According to r2SCAN on r2SCAN+rVV10 geometries, a C atom (in C3H9Si; bonded to 3 H and Si; one of 3 alike) of reacted SiMe3F (split into C3H9Si (on Si) and F (on Si)) on clean NiSi(010) surface (indexed in Pnma with b as the shortest axis) (at a coverage of 0.89/nm²) (remark: the thin slab distorts; the surface is metastable, as it has a lower form; other products may be lower) has a Bader charge of C (ground state) of -0.69 e, a Bader charge of C (with the core hole, counting its charge) of -1.44 e, an adsorbate's gain of Bader electrons with the core hole (which overstates the charge transfer) of 0.74 and a range of the initial-state C 1s shifts over the like atoms (highest less lowest) of 0.16 eV.

According to r2SCAN on r2SCAN+rVV10 geometries, a C atom (in C6H15O3Si; bonded to 2 H, O and C; one of 3 alike) of reacted Si(OEt)4 (split into C6H15O3Si (on Mo and O) and C2H5O (on Mo)) on half-monolayer (2×1) phase of O in triply coordinated sites on Mo(110) (at a coverage of 0.89/nm²) (remark: other products may be lower; the hole is probably overscreened in this small cell) has a Bader charge of C (with the core hole, counting its charge) of -0.56 e and an adsorbate's gain of Bader electrons with the core hole (which overstates the charge transfer) of 0.31.

According to r2SCAN on r2SCAN+rVV10 geometries, a C atom (in C2H5Zn; bonded to 3 H and C) of reacted ZnEt2 (split into C2H5Zn (on Ir) and C2H5 (on Ir)) on bare (111)-oriented iridium surface (at a coverage of 0.98/nm²) (remark: other products may be lower) has a Bader charge of C (ground state) of 0.06 e, a Bader charge of C (with the core hole, counting its charge) of -1.08 e and an adsorbate's gain of Bader electrons with the core hole (which overstates the charge transfer) of 0.48.

At the r2SCAN on r2SCAN+rVV10 geometries level, a C atom (bonded to 3 H and O) of intact adsorbed MeOH on bare Ge(100), with buckled dimers (p(2×2)) (coverage 0.78 per nm²) (remark: less sure, as electrons probably drifted into a level that the hole pulls down) shows a Bader charge of C (with the core hole, counting its charge) of -0.64 e and an adsorbate's gain of Bader electrons with the core hole (which overstates the charge transfer) of 0.23.

According to r2SCAN on r2SCAN+rVV10 geometries, a C atom (in C5O5W; bonded to O and W, and to 3 Ru of the surface) of reacted W(CO)6 (split into C5O5W (on Ru) and CO (on Ru)) on bare (0001)-oriented ruthenium surface (at a coverage of 0.99/nm²) (remark: other products may be lower) has a Bader charge of C (ground state) of 0.38 e, a Bader charge of C (with the core hole, counting its charge) of -0.31 e and an adsorbate's gain of Bader electrons with the core hole (which overstates the charge transfer) of 1.12.

At the r2SCAN on r2SCAN+rVV10 geometries level, a C atom (bonded to 2 H and 2 C; C-C 1.52 to 1.53 Å) of gaseous butylamine (BuNH2) (isolated molecular species) shows a Bader charge of C (ground state) of -0.04 e and a Bader charge of C (with the core hole, counting its charge) of -1.06 e.

At the r2SCAN on r2SCAN+rVV10 geometries level, a C atom (bonded to 3 H and Si; C-Si 1.84 Å) of intact adsorbed SiMe2(NMe2)2 on OH-terminated amorphous Al2O3 (7.2 OH nm⁻²) (at a coverage of 0.90/nm²) (remark: one small patch, and a learned potential made the glass; the surface is metastable, as it has a lower form) shows a Bader charge of C (ground state) of -0.80 e, a Bader charge of C (with the core hole, counting its charge) of -1.44 e and an adsorbate's gain of Bader electrons with the core hole (which overstates the charge transfer) of 0.09.

According to r2SCAN on r2SCAN+rVV10 geometries, a C atom (bonded to 3 H and Ga; one of 3 alike) of intact adsorbed GaMe3 on (111) surface of TiN with a full oxygen overlayer where the next nitrogen layer would lie and hydrogen on every third oxygen atom (at a coverage of 1.08/nm²) (remark: an idealized termination; the hole is probably overscreened in this small cell) has a Bader charge of C (with the core hole, counting its charge) of -1.22 e and an adsorbate's gain of Bader electrons with the core hole (which overstates the charge transfer) of 0.22.

At the r2SCAN on r2SCAN+rVV10 geometries level, a C atom (in CH3O; bonded to 3 H and O) of reacted SiPh(OMe)3 (split into C8H11O2Si (on O) and CH3O (on Si)) on dried a-SiO2 with strained, exposed Si atoms and 1.4 free OH groups per nm² (at a coverage of 0.69/nm²) (remark: one small patch, and a learned potential made the glass; the surface is metastable, as it has a lower form; other products may be lower) shows a Bader charge of C (ground state) of 0.50 e, a Bader charge of C (with the core hole, counting its charge) of -0.57 e and an adsorbate's gain of Bader electrons with the core hole (which overstates the charge transfer) of 0.10.

According to r2SCAN on r2SCAN+rVV10 geometries, a C atom (bonded to 2 H and C, and to Rh of the surface; one of 2 alike) of intact adsorbed C2H4 on bare (111)-oriented rhodium surface (at a coverage of 1.01/nm²) has a Bader charge of C (ground state) of -0.15 e, a Bader charge of C (with the core hole, counting its charge) of -1.18 e and an adsorbate's gain of Bader electrons with the core hole (which overstates the charge transfer) of 0.73.

At the r2SCAN level, interstitial N in 4H-SiC in P63mc (4H polytype, charge +1, on the C site with 4 Si at 1.88 to 1.90 Å) shows a Bader charge of C (one atom 1.3 Å from the defect's centre) of -0.57 e, a Bader charge of Si (one atom 1.7 Å from the defect's centre) of 2.81 e, a Bader charge of Si (one atom 1.8 Å from the defect's centre) of 2.81 e, a Bader charge of C (one atom 2.6 Å from the defect's centre) of -2.72 e, a Bader charge of Si (mean over 2 atoms 2.6 Å from the defect's centre) of 2.75 e and a Bader charge of C (mean over 2 atoms 2.7 Å from the defect's centre) of -2.73 e.

At the r2SCAN on r2SCAN+rVV10 geometries level, a C atom (in C4H12N2Si; bonded to 3 H and N; one of 4 alike) of reacted SiH2(NMe2)2 (split into C4H12N2Si (on Al and Ru) and 2 × H (on Ru)) on clean RuAl(110) slab (at a coverage of 1.00/nm²) (remark: other products may be lower) shows a Bader charge of C (ground state) of 0.35 e and a range of the initial-state C 1s shifts over the like atoms (highest less lowest) of 0.34 eV.

According to r2SCAN on r2SCAN+rVV10 geometries, a C atom (in C2H6In; bonded to 3 H and In; one of 2 alike) of the adsorbed product of the step Si-H* + InMe3 → Si-InMe2* + CH4 on H–Si(100)(2×1) with one Si–H bond per dimer atom (at a coverage of 0.85/nm²) (remark: the product may have lower forms) has a Bader charge of C (ground state) of -0.27 e, a Bader charge of C (with the core hole, counting its charge) of -1.21 e and an adsorbate's gain of Bader electrons with the core hole (which overstates the charge transfer) of 0.34.

At the r2SCAN on r2SCAN+rVV10 geometries level, a C atom (bonded to 3 H and N; one of 6 alike) of gaseous tris(dimethylamino)(methyl)silane (SiMe(NMe2)3) (isolated molecular species) shows a Bader charge of C (ground state) of 0.40 e and a Bader charge of C (with the core hole, counting its charge) of -0.73 e.

According to r2SCAN on r2SCAN+rVV10 geometries, a C atom (in C2H3O2, which has no bond to the surface; bonded to 2 O and C) of reacted acetic acid (split into C2H3O2 (with no bond to the surface) and H (on N)) on AlN(0001) with its top Al layer fully capped by NH2 and NH3 in a 3:1 ratio (at a coverage of 1.00/nm²) (remark: the slab has an unscreened polarization field; other products may be lower) has a Bader charge of C (ground state) of 1.67 e, a Bader charge of C (with the core hole, counting its charge) of 0.47 e and an adsorbate's gain of Bader electrons with the core hole (which overstates the charge transfer) of 0.13.

According to r2SCAN on r2SCAN+rVV10 geometries, a C atom (in C3H7Cl2Si; bonded to 2 H, C and Si) of the adsorbed product of the step O-H* + Si(nPr)Cl3 → O-Si(nPr)Cl2* + HCl on OH-terminated m-HfO2(-111) (terminal OH: 2.3 nm⁻², bridging OH: 2.3 nm⁻²) (at a coverage of 0.76/nm²) (remark: the product may have lower forms) has a Bader charge of C (ground state) of -0.64 e, a Bader charge of C (with the core hole, counting its charge) of -1.35 e and an adsorbate's gain of Bader electrons with the core hole (which overstates the charge transfer) of 0.16.

According to r2SCAN on r2SCAN+rVV10 geometries, a C atom (in C5HF6O2, which has no bond to the surface; bonded to H and 2 C) of reacted hexafluoroacetylacetone (enol) (split into C5HF6O2 (with no bond to the surface) and H (on N)) on amorphous Si2N2O with 1.7 NH2, 3.4 OH and 3.4 NH per nm² (at a coverage of 0.85/nm²) (remark: one small patch, and a learned potential made the glass; the surface is metastable, as it has a lower form; other products may be lower) has a Bader charge of C (ground state) of 0.06 e, a Bader charge of C (with the core hole, counting its charge) of -1.23 e and an adsorbate's gain of Bader electrons with the core hole (which overstates the charge transfer) of 0.08.

According to r2SCAN on r2SCAN+rVV10 geometries, a C atom (bonded to H and 2 C; one of 3 alike) of intact adsorbed pyridine on clean Si-Co-Si trilayer-terminated CoSi2(111) (at a coverage of 0.91/nm²) has a Bader charge of C (ground state) of -0.04 e, a Bader charge of C (with the core hole, counting its charge) of -1.27 e, an adsorbate's gain of Bader electrons with the core hole (which overstates the charge transfer) of 0.87 and a range of the initial-state C 1s shifts over the like atoms (highest less lowest) of 0.33 eV.

According to r2SCAN on r2SCAN+rVV10 geometries, a C atom (in C4H4; bonded to H and 2 C, and to W of the surface) of reacted thiophene (split into C4H4 (on W) and S (on W)) on bare (110)-oriented tungsten surface (at a coverage of 0.88/nm²) (remark: other products may be lower) has a Bader charge of C (ground state) of -0.21 e, a Bader charge of C (with the core hole, counting its charge) of -1.27 e and an adsorbate's gain of Bader electrons with the core hole (which overstates the charge transfer) of 0.85.

At the r2SCAN on r2SCAN+rVV10 geometries level, a C atom (in C2H5; bonded to 2 H and C, and to 3 Co of the surface) of reacted GaEt3 (split into C4H10Ga (on Co) and C2H5 (on Co)) on bare (0001)-oriented cobalt surface (at a coverage of 1.19/nm²) (remark: other products may be lower) shows a Bader charge of C (ground state) of -0.41 e, a Bader charge of C (with the core hole, counting its charge) of -1.16 e and an adsorbate's gain of Bader electrons with the core hole (which overstates the charge transfer) of 0.70.

According to r2SCAN on r2SCAN+rVV10 geometries, a C atom (bonded to 3 H and Ga; one of 3 alike) of intact adsorbed GaMe3 on NH2/NH-terminated β-Si3N4(0001) with 6.0 NH2 nm⁻² and 6.0 NH nm⁻² (at a coverage of 0.67/nm²) has a Bader charge of C (ground state) of -0.38 e, a Bader charge of C (with the core hole, counting its charge) of -1.20 e, an adsorbate's gain of Bader electrons with the core hole (which overstates the charge transfer) of 0.10 and a range of the initial-state C 1s shifts over the like atoms (highest less lowest) of 0.16 eV.

According to r2SCAN on r2SCAN+rVV10 geometries, a C atom (bonded to 3 H and Si; one of 3 alike) of intact adsorbed SiMe3(NMe2) on clean MgO(100) slab (at a coverage of 0.71/nm²) has a Bader charge of C (ground state) of -0.68 e, a Bader charge of C (with the core hole, counting its charge) of -1.40 e, an adsorbate's gain of Bader electrons with the core hole (which overstates the charge transfer) of 0.10 and a range of the initial-state C 1s shifts over the like atoms (highest less lowest) of 0.07 eV.

At the r2SCAN on r2SCAN+rVV10 geometries level, a C atom (bonded to H and 2 C; one of 5 alike) of intact adsorbed aniline on bare Cu(111) (coverage 1.14 per nm²) shows a Bader charge of C (ground state) of -0.02 e, a Bader charge of C (with the core hole, counting its charge) of -1.29 e, an adsorbate's gain of Bader electrons with the core hole (which overstates the charge transfer) of 0.64 and a range of the initial-state C 1s shifts over the like atoms (highest less lowest) of 0.27 eV.

According to r2SCAN on r2SCAN+rVV10 geometries, a C atom (bonded to 2 O and C) of gaseous propionic acid (EtCOOH) (isolated molecular species) has a Bader charge of C (ground state) of 1.58 e and a Bader charge of C (with the core hole, counting its charge) of 0.50 e.

According to r2SCAN on r2SCAN+rVV10 geometries, a C atom (bonded to 3 H and C) of gaseous butylphosphonic acid (BuPO3H2) (isolated molecular species) has a Bader charge of C (ground state) of 0.11 e and a Bader charge of C (with the core hole, counting its charge) of -1.09 e.

At the r2SCAN on r2SCAN+rVV10 geometries level, a C atom (bonded to 3 H and C; the higher in binding energy of 2 such) of gaseous 2,4-dimethyl-1,3-pentadiene (Hdmpd) (isolated molecule) shows a Bader charge of C (ground state) of -0.01 e and a Bader charge of C (with the core hole, counting its charge) of -1.09 e.